First-principles data

Formula, Symmetry, measured, Method, Remark, Result
MnSn(BO3)2, R-3, "refractive index = 1.854 (tusionite, at 589 nm)", "HSE06 with independent particles, at long wavelengths", -, static-limit birefringence Δn(0) at the HSE06 independent-particle level 0.073; zero-frequency refractive index n(0) from HSE06 bands in the IPA 1.77
inverse perovskite Sc3AlC(100), -, -, r2SCAN, -, surface energy per unit area 1.57 J/m2
CaTaB4, Pbam, -, r2SCAN, -, imaginary part of the interband dielectric function averaged over 800–2500 nm 16.7; ⟨σ_abs⟩/V over the 700–1350 nm band for a small sphere in H₂O 6.3 μm² per μm³; ⟨σ_abs⟩/V over the 400–700 nm band for a small sphere in H₂O 13.0 μm² per μm³
CuHgMn2O6, P-1, -, r2SCAN+U, the magnetic order is undecided, largest site-resolved magnetic moment 2.64 μB; μ_0M_s 0.54 T; energy by which FM order is favored over the best competing order -32 meV per magnetic atom